DFT results

Calculations on the gas-phase reaction ZrCl$_4$ + HBr → ZrBrCl$_3$ + HCl with transition-state theory with Eckart tunneling on r2SCAN-D4//ωB97X-D3(BJ) (remark: the same calculation in ωB97M-V missed its lab check on rates) yield a common logarithm of the high-pressure limiting rate coefficient in cm³ molecule⁻¹ s⁻¹ at 100 °C of -14.4, a common logarithm of the high-pressure limiting rate coefficient in cm³ molecule⁻¹ s⁻¹ at 200 °C of -14.0, a common logarithm of the high-pressure limiting rate coefficient in cm³ molecule⁻¹ s⁻¹ at 300 °C of -13.7 and a common logarithm of the high-pressure limiting rate coefficient in cm³ molecule⁻¹ s⁻¹ at 400 °C of -13.5.
With ωB97M-V/SMD//B3LYP-D4, we obtain for scission of the Sn-O bond of Sn(OH)$_3$-OSn(OH)$_2$CH$_3$ by OH⁻ in aqueous medium, with Sn(OH)$_3$-OSn(OH)$_2$CH$_3$ a cluster model of a tin-oxo resist (reactants plus 3 explicit H2O, etchant conc. 1 M, hydrolysis route) (remark: this method missed its lab check; the change with temperature is unreliable; the metal has fewer neighbors than in many solids, so may react far more easily than its film; the metal may hold too few waters; ωB97M-V's barriers on metals are below measured ones; forms with a further bridge, which can be much lower, were left out) a Gibbs free energy barrier at 80 °C (largest rise from the reactants or any preceding minimum) of 36.8 kJ/mol and a log10 k (Eyring, per bond, k in s⁻¹, 80 °C, 1 M etchant) of 7.4.
With HSE06, we obtain for Ni on the Sn site (NiSn) in cassiterite (SnO$_2$) (charge -2, spin 1, about D2h symmetry, nucleus: Ni with 6 O at 2.08 to 2.09 Å, part of the defect and with the most spin) a ∫(ρ↑ − ρ↓) dV over the atom's Voronoi cell of 1.766 electrons, a local s-channel spin population (PAW-sphere projection) of 0.003 electrons, a spin-up minus spin-down p occupation in the atom's PAW sphere of 0.001 electrons and an atomic d spin population ρ$_d$ (PAW sphere) of 1.749 electrons.
With r2SCAN, we obtain for an In atom (bonded to 5 O; to 6 O without the defect; 2.50 Å from the defect) at an O vacancy (charge +2; the missing O was bonded to 4 In; nearest metals In at 2.2 Å, In at 2.4 Å, In at 2.5 Å, In at 2.5 Å and In at 3.0 Å) in amorphous In-Ga-Zn oxide (In:Ga:Zn = 3:2:1) (remark: such values missed their lab check, which had only other elements; a learned potential made the glass) a ¹¹⁵In quadrupolar coupling constant C_Q of -294 MHz and an asymmetry parameter η of the electric field gradient tensor of 0.07.
With HSE06 on r2SCAN geometries, we obtain for Cu_i at the 30° B-core Shockley partial in BP (space group F$\bar{4}$3m, cubic) (Burgers vector 1/6⟨112⟩, line along ⟨110⟩, glide plane (111), core structure: glide set, with its core atoms paired along the line, one defect per 12.8 Å of line) (remark: not checked against measurements) a lowest-formation-energy charge state in the dislocation core, E$_F$ at midgap of 1 e and a stable q (bulk site, E$_F$ − E$_V$ = E$_g$/2) of 1 e.
Calculations on WCl$_5$* on β-Ga$_2$O$_3$(010) fluorinated with 2.9 on-top and 8.7 bridging F per nm² (molecular adsorbate, areal density 0.73 nm⁻²) with r2SCAN+rVV10 (remark: the surface is metastable, as it has a lower form; at best metastable, as a reacted form is lower in r2SCAN+rVV10; a bond of the surface opens) yield a net Bader charge of the adsorbate of -0.11 e, a vacuum energy level shift on adsorption of 0.28 eV and an adsorbate magnetic moment, Hirshfeld spin analysis, magnitude of 1.00 Bohr magnetons.
Calculations on a Si atom (in Cl5Si2; bonded to 2 Cl and Si, and to S of the surface) of the adsorbed product of the step S-H* + Si2Cl6 → S-Si(SiCl3)Cl2* + HCl (SiCl3 = trichlorosilyl) on zinc-blende ZnS(110) with as many H$_2$S as top-layer Zn, one in three dissociated to SH and H (surface coverage 0.82 nm⁻²) with r2SCAN+rVV10 (remark: the surface is metastable, as it has a lower form; the product may have lower forms) yield a smallest bond length d(Si–Cl) of 2.05 Å, a longest Si-Cl bond distance of 2.08 Å, a d_Si-Si of 2.33 Å, an interatomic distance of the Si-S bond (adsorbate to substrate) of 2.06 Å and a height relative to the topmost heavy atom of the surface before adsorption of 1.5 Å.
With RPBE//rev-vdW-DF2, we obtain for CHCHCHCHC_ad → CHCHC_ad + C$_2$H$_2$_ad on ZrSi$_2$(021) (Si-term., c < a < b) a reaction barrier measured from the adsorbed reactant of 1.00 eV.
Calculations on a •N≡Ga2Al center near the Si$_3$N$_4$ interface with polar Al$_{0.25}$Ga$_{0.75}$N surfaces (1.0 Å deep in Al$_{0.25}$Ga$_{0.75}$N, interface 2, N-face (000$\bar{1}$) Al$_{0.25}$Ga$_{0.75}$N/Si$_3$N$_4$) with HSE06 (remark: one site in one model; a metastable level; the defect moves or rebonds away from this site; a nearby site is lower; a lower state of another sort isn't counted; involves a charge at which the stack's own anions bond to each other; this method failed its lab check on Si and SiC) yield a +1/0 CTL relative to the Al$_{0.25}$Ga$_{0.75}$N VBM of 2.13 eV, a conduction band minimum of Al$_{0.25}$Ga$_{0.75}$N minus the (+1/0) charge transition level of 1.60 eV, a (+1/0) charge transition level above the VBM of amorphous Si$_3$N$_4$ of 1.65 eV and a trap level (+1/0) below E$_C$ of a-Si$_3$N$_4$ of 2.80 eV.
With r2SCAN+rVV10, we obtain for octafluorocyclobutane adsorbed on bare hexagonal La2O3(0001) (molecular adsorbate, areal density 0.83 nm⁻²) a net Bader charge of the adsorbate of -0.06 e and a vacuum energy level shift on adsorption of -0.15 eV.
Calculations on an ordered monolayer of the carboxylic acid C9H18O2 (R-COOH → RCOO* + ½ H2, R = octyl) on pristine Ta-terminated θ-TaN (0001) surface (coverage 4.48 molecules nm⁻², 1 per surface cell) with r2SCAN+rVV10 on rev-vdW-DF2 geometries (remark: not checked against measurements; the uncoated surface has a lower, rebuilt form; a carboxylate has bent over, and binds through its carbon too) yield an energy of reaction per attached molecule starting from the unfunctionalised substrate and the gas (negative if downhill) of -3.96 eV.
With HSE06 on r2SCAN geometries, we obtain for an O atom (bonded to 3 Ga; 3.55 Å from the defect) at an O vacancy (charge +2; the missing O was bonded to 3 Ga; nearest metals Ga at 2.2 Å, Ga at 2.3 Å, Ga at 2.4 Å, Ga at 2.9 Å and Ga at 3.3 Å) in Ga-Zn-O in the amorphous phase (Ga:Zn at. ratio 5:1) (remark: such values missed their lab check; a learned potential made the glass) a nuclear quadrupole coupling constant C_Q of ¹⁷O of 6.59 MHz.
Calculations on Al(CH$_3$)$_2$Cl/NiAl(110) (Al/Ni termination, Cp precoverage 3.7 nm⁻²) (slab cell with a surface area of 1.64 nm²) with optB88-vdW//rev-vdW-DF2 (remark: the same calculation in rev-vdW-DF2 missed its lab check on clean surfaces) yield a binding energy to the surface (negative if bound) of -0.85 eV.
Calculations on an additional Cl atom in a-Ir$_{45}$Ta$_{55}$ (averaged over cells, excluding ZPE) with PBEsol on rescaled r2SCAN geometries (remark: not checked against measurements; the glass itself settled at a site, which makes this unsure; a most stable site has a host atom moved to another place, and a lower one may have been missed; a site's energy may be too low, if the glass itself settled; a learned potential made the glass) yield a solution energy E$_{sol}$ at the lowest-energy site (per atom, referenced to Cl$_2$ gas) of 0.56 eV.
With PBEsol, we obtain for Ru on the Si site at the (114)[1$\bar{1}$0] symmetric tilt grain boundary in C11b MoSi$_2$ (areal solute density 1/0.81 nm⁻²) (remark: not checked against measurements) a segregation energy at the most stable site, relative to a substitutional site in bulk MoSi$_2$ (negative = favorable segregation) of -3.85 eV.
With LAK on r2SCAN geometries, we obtain for cadmium-doped Si$_3$Ge (P-4m2) containing 7.5×10²⁰ cm⁻³ of substitutional Cd_Si (2.08% of that sublattice) (ordered alloy, charge-neutral dopants repeated periodically, Si_2Ge_2-coordinated site, cell at the pristine-host r2SCAN lattice, site symmetry mm2 (C2v), spin-orbit omitted) (remark: not checked against measurements; another form is close in energy, and other methods may prefer it; its carriers are neither clearly free nor bound; the valence band edge is ill-defined) a calculated mean height above the valence band edge of the minority-spin impurity band in the forbidden gap of 0.33 eV, a calculated bottom of the in-gap minority-spin impurity band, measured from the valence band maximum of 0.10 eV, a calculated top of the minority-spin in-gap impurity band relative to the VBM of 0.72 eV, a minority-spin (↓) in-gap IB filling of 12 %, a degree of localisation on Cd of the minority-spin impurity band in the gap of 16 % and a contribution from the neighbours of Cd to the impurity band in the band gap (minority spin) of 35 %.
Calculations on the bimolecular gas-phase exchange HfI$_4$ + BCl$_3$ → HfClI$_3$ + BCl$_2$I with ωB97X-D3(BJ) yield a relative entropy ΔS of the singlet TS in step 2 of 2 at 298 K and 1 bar (separated reactants as zero) of -156.1 J/(mol K) and a vibrational zero-point term in H(TS) − H(separated reactants) for elementary step 2 of 2 along the singlet route of -0.4 kJ/mol.
Calculations on the reaction OH(surface) + HCl(g) → Cl(surface) + H2O(g) on hydroxylated MgO(111) (13.1 bridging OH/nm²) after OH → Cl exchange at 9.8 sites per nm² (0.92 nm² slab cell) with rev-vdW-DF2//r2SCAN+rVV10 (remark: not checked against measurements; a rebuilt layer, which a real surface needn't reach) yield a mean reaction energy between zero coverage and this coverage of 0.27 eV and an average reaction energy from 6.6 per nm² to this coverage of 0.43 eV.
With LAK on r2SCAN geometries, we obtain for an O atom (bonded to 2 Ga and 1 Zn at 1.87 to 2.02 Å) (the higher in coupling of 2 such) in Ga-Zn-O in the amorphous phase (Ga:Zn at. ratio 2:1) (sample 8, generated by quenching, no defect introduced) (remark: such values missed their lab check; a learned potential made the glass) a nuclear quadrupole coupling constant C_Q of ¹⁷O of 5.87 MHz.
With r2SCAN ΔSCF, we obtain for the N-Y pair (NO–YHf) in HfZrO$_4$ (space group Pc, monoclinic) (polar orthorhombic phase, Hf and Zr in alternate (001) planes, charge +2, on the O site with 2 Zr at 2.04 to 2.16 Å and 1 Hf at 2.13 Å, atom: N with 2 O at 1.46 to 1.48 Å and 2 Zr at 2.12 to 2.28 Å, part of the defect) (remark: such values missed their lab check) a N 1s binding energy minus that of nitrogen substituting for oxygen in charge state -1 of 6.23 eV, a N 1s BE shift due to initial-state effects, relative to the N-on-O defect at q = -1 of 5.61 eV and a N 1s XPS shift due to final-state effects (referenced to nitrogen substituting for oxygen in the -1 charge state) of 0.62 eV.
With HSE06, we obtain for Cr_W point defect in suspended monolayer 2H-WTe$_2$ (remark: the defect holds the carrier little better than the perfect sheet does; such values missed their lab check) a charge-state transition level (−2/−1) referenced to the VBM of 1.81 eV, a charge-state transition level (−2/−1) under the CBM of -0.28 eV and a CTL (-1/-2) w.r.t. vacuum of -3.19 eV.
Calculations on substitutional Ga at the Ni site 1.6 Å below the Ni/Si-terminated NiSi(010) surface (b < a < c setting) with BEEF-vdW on rescaled rev-vdW-DF2 geometries (remark: the same calculation in rev-vdW-DF2 missed its lab check on pure metals; metastable, as a structure with a displaced host atom lies lower) yield an energy to replace one nickel atom with gallium, referred to gaseous GaH$_3$ less 3/2 H$_2$ and to ferromagnetic solid nickel of 0.55 eV and a ΔE$_{seg}$ (this site minus the equivalent site at 5.0 Å depth) of -0.49 eV.
With ωB97M-V//ωB97X-D3(BJ), we obtain for the gas-phase dissociation ScCl2(OtBu)⁺ → ScCl(OtBu) + Cl⁺ (remark: not checked against measurements) a ΔE of dissociation at 0 K of 8.66 eV.
With LAK on r2SCAN geometries, we obtain for cadmium-doped GaAlAs$_2$ (P-4m2) containing 3.4×10²⁰ cm⁻³ of substitutional Cd_Al (3.12% of that sublattice) (neutral dopants arranged periodically in an ordered alloy, fixed undoped r2SCAN cell, without spin-orbit interaction) (remark: the same calculation in HSE06 missed its lab check) an absorption-edge blueshift of 0.043 eV, a m*$_h$,opt of 0.561 m₀ and an unscreened Drude plasma energy of 0.917 eV.
Calculations on B on Si's site with added H near the interface of Si3N4 on Si(001) (9.3 Å into the Si from interface 1) with HSE06 (remark: one site in one model; not checked against measurements) yield a ΔE$_{pass}$ (molecular H$_2$ reference, E$_F$ at Si midgap, negative if exothermic) of 0.39 eV.
Calculations on an interstitial Fe atom (Fe$_\text{i}$) in zinc-blende GaAs (M$_{tot}$ = 4 μ_B at q = +2, M$_{tot}$ = 3 μ_B at q = +1, metastable state at q = +2) with HISS (remark: such values missed their lab check) yield an E$_{rel}$ (q = +2, from the q = +1 geometry) of 0.13 eV, a Huang–Rhys S of the final charge state +2 after a vertical transition at the geometry of charge state +1 of 7.1, an effective vibrational energy ħΩ of the charge +2 state along the +2/+1 configuration coordinate of 17 meV, an E$_{rel}$ (q = +1, from the q = +2 geometry) of 0.14 eV, a Huang–Rhys S of the final charge state +1 after a vertical transition at the geometry of charge state +2 of 7.1 and an effective vibrational energy ħΩ of the charge +1 state along the +2/+1 configuration coordinate of 18 meV.
With optB88-vdW//rev-vdW-DF2, we obtain for CH2C(C)CH adsorbed on Al-terminated RuAl(100) precovered with 1.9 tmm per nm² (1.07 nm² cell, tmm: trimethylenemethane) (remark: the same calculation in rev-vdW-DF2 missed its lab check on clean surfaces) an E$_{ads}$ − E$_{ads}$(clean surface), positive if weaker of -0.10 eV.
With HSE06-D3(BJ)//r2SCAN+rVV10 with a ωB97M-V cluster correction, we obtain for the reaction N-H* + InCl3 → N-InCl2* + HCl (first ligand exchange) on β-phase Si$_3$N$_4$(0001) at coverages of 6.0 NH$_2$ nm⁻² and 6.0 NH nm⁻² (A$_{cell}$ = 1.50 nm²) (remark: not checked against measurements) a pre-reaction adsorption energy (negative = energetically favorable) of -2.12 eV, an energy of the separated products relative to the separated reactants of -0.29 eV, an energy of reaction with all products still adsorbed, relative to the isolated reactants of -1.20 eV and a desorption energy of the gas-phase product of 0.91 eV.
With r2SCAN, we obtain for H interstitial in 3:1:2 (In:Hf:Zn) amorphous In-Hf-Zn oxide (O site avg., first neighbours = 1 In + 2 Hf + 1 Zn) (remark: a learned potential made the glass; not checked against measurements) an E − ⟨E⟩ over O sites at q = +1 of 0.19 eV.
With r2SCAN with a full core hole, we obtain for an O atom (neighbours Ga at 1.94 Å (which has 5 O), In at 2.11 Å (5 O), In at 2.13 Å (5 O)) in a-In–Ga–Zn–O with cation ratio In:Ga:Zn = 4:1:1 (quenched structure 5, no defects, broadening of 1 eV, energy axis shifted so the ZnO peak matches experiment) (remark: not checked against measurements; a learned potential made the glass) an O K-edge absorption cross section at the 1st of 5 peaks of 0.70 Mb, an oxygen K-edge photoabsorption cross section at peak 2 of 5 of 0.78 Mb, an oxygen K-edge X-ray absorption cross section at peak 3 of 5 of 0.63 Mb, an O K-edge XAS intensity at the top of peak 4 of 5 (as a cross section) of 0.74 Mb and an O K-edge XAS intensity at the top of peak 5 of 5 (as a cross section) of 0.39 Mb.
With r2SCAN+rVV10, we obtain for Re_6 cluster on monolayer MoTe$_2$ (minimum-energy configuration found, non-reacted with the surface) (remark: this method missed its lab check; rests on an intact structure that is metastable against reacting with the surface) a per-atom energy with the bulk metal as zero of 3.18 eV, a per-atom atomisation energy of the adsorbed cluster into gas-phase atoms, leaving the clean slab of 4.78 eV, a reaction energy for dissociation into adsorbed fragments of 4 and 2 atoms of 6.76 eV and a reaction energy for dissociation into adsorbed fragments of 3 and 3 atoms of 7.55 eV.
With B2GP-PLYP-D3(BJ)//ωB97X-D3(BJ), we obtain for the gas-phase dissociation Mg(OH)(Me-amd) → Mg(Me-amd) + OH (Me-amd: N,N'-dimethylacetamidinato) (remark: not checked against measurements) a bond dissociation energy D_0 of 4.89 eV.